| Crystal | Space group | Theory | Remark | Relative energy taking the P-62m atomic ordering with 50% unlike-species pairs as zero [meV atom⁻¹] |
|---|---|---|---|---|
| hexagonal MoCr2N3 | P-62c, hexagonal | PBEsol | doubtful: it includes the strain energy of another functional's geometry | 4.019 |